| Formula | Symmetry | Case | Functional | Remark | Result |
|---|---|---|---|---|---|
| In4AgCo2Ti4 | P2/m, #10 | +2.4% equibiaxial strain in (001), other strain components zero | DFT-r2SCAN | - | strain energy 13.44 meV atom⁻¹; half-trace of the in-plane stress tensor (compression negative) 4.949 GPa |
| IrFeYSi2 | I-4m2, #119 | (001) biaxial strain, ε = +2% | MACE-MPA-0 (machine-learned potential) | - | strain energy 10.20 meV atom⁻¹; half-trace of the in-plane stress tensor (compression negative) 4.969 GPa |
| face-centered cubic rhodium | - | +1.2% axial strain in the [111] direction | MEAM (force field) | - | strain energy 2.839 meV atom⁻¹; uniaxial stress σ (positive in tension) 5.498 GPa |
| Pt3Mn | P4/mmm, #123 | (001) biaxial strain, ε = +0.8% | SevenNet-0 (machine-learned potential) | - | strain energy 1.439 meV atom⁻¹; half-trace of the in-plane stress tensor (compression negative) 2.001 GPa |
| AlCu2Ag | Pm, #6 | +2.4% axial strain in the [010] direction | DFT-PBEsol | doubtful | strain energy 1.619 meV atom⁻¹ |
| Bi5SbS4Te5 | P3m1 | +2% biaxial strain in the (0001) plane, other dimensions held | PET-OMat-S+D3(BJ) (machine-learned potential) | - | strain energy 7.424 meV atom⁻¹; half-trace of the in-plane stress tensor (compression negative) 1.895 GPa |
| Al2Ga3InN6 | R3, #146 | (11-20) biaxial strain, ε = -3% | PET-OMat-S (machine-learned potential) | - | strain energy 23.60 meV atom⁻¹; half-trace of the in-plane stress tensor (compression negative) -10.84 GPa |
| InWO4 | Cmmm, #65 | +2% uniaxial deformation along [010], cell otherwise fixed | DFT-r2SCAN | doubtful | strain energy 4.498 meV atom⁻¹ |
| Pb3STe2 | Immm, #71 | (010) biaxial strain, ε = +3% | PET-OMat-S (machine-learned potential) | - | strain energy 18.34 meV atom⁻¹; half-trace of the in-plane stress tensor (compression negative) 2.765 GPa |
| B6P5As | Cm | +2.25% shear strain between [001] and [010] | PET-MAD-S 1.6 (machine-learned potential) | - | strain energy 2.882 meV atom⁻¹; tangential stress 3.468 GPa |
| UNa4O5 | I4/m, #87 | +1.5% axial strain in the [001] direction | DFT-r2SCAN | - | strain energy 1.324 meV atom⁻¹; uniaxial stress σ (positive in tension) 2.172 GPa |
| In2AlPdRh2Zr3 | Amm2, #38 | (001) biaxial strain, ε = -1% | PET-OMAD-S (machine-learned potential) | - | strain energy 1.851 meV atom⁻¹; half-trace of the in-plane stress tensor (compression negative) -1.753 GPa |
| GaCa2BaO4F | I4/mcm, #140 | -3% equibiaxial strain in (001), other strain components zero | DFT-PBEsol | - | strain energy 21.11 meV atom⁻¹; half-trace of the in-plane stress tensor (compression negative) -8.550 GPa |
| POI3 | Pmn21, #31 | +1% axial strain in the [001] direction | HSE06+D3 | - | strain energy 0.259 meV atom⁻¹; uniaxial stress σ (positive in tension) 0.061 GPa |
| Sr3Ta2O8 | R-3m | +2% uniaxial strain along [1-100], other dimensions held | MACE-MPA-0 (machine-learned potential) | - | strain energy 1.613 meV atom⁻¹; uniaxial stress σ (positive in tension) 1.553 GPa |
| PbHf3O | Cmcm, #63 | (010) biaxial strain, ε = -3% | DFT-r2SCAN | doubtful | strain energy 19.03 meV atom⁻¹ |